First-principles data

Compound & System & Functional & Remark & Result \\
\hline
AlMe2Cl adsorbed on hydroxylated α-Al2O3(0001), with 15.3 bridging OH per nm² & coverage 0.73 × 10¹⁴ cm⁻², molecular state & HSE06-D3//r²SCAN+rVV10 & not checked against measurements; counts from the monomer, though the vapour can be largely dimers & E_slab+ads − E_slab − E_ads,free -2.12 eV \\
MoF6 adsorbed on Mo(110) precovered with 7.1 F per nm² & 1.12 nm² cell & optB88-vdW//rev-vdW-DF2 & the same calculation in rev-vdW-DF2 missed its lab check on clean surfaces; the layer rearranges into a higher form than its reference, and a lower one may exist; an adsorbed state may be short-lived & chemisorption or physisorption energy (negative if bound) -2.07 eV; adsorption energy penalty vs. the clean surface (positive = weaker binding) 0.74 eV \\
Pt(MeCp)Me3 adsorbed on bare Si0.5Ge0.5(100), with buckled dimers (p(2×2)) & coverage 0.82 per nm², intact & r²SCAN+rVV10 & this method missed its lab check; partly dissociated, with a bond stretched by over 18%; one random arrangement of the alloy; at best metastable, as a reacted form is lower in r2SCAN+rVV10 & E_slab+ads − E_slab − E_ads,free -1.96 eV \\
WCl6 adsorbed on hydroxylated anatase TiO2(001), with 4.7 terminal OH per nm² & coverage 0.78 per nm², intact & ωB97M-V//r²SCAN+rVV10 & not checked against measurements; the real surface's reconstruction is left out & E_slab+ads − E_slab − E_ads,free -0.61 eV \\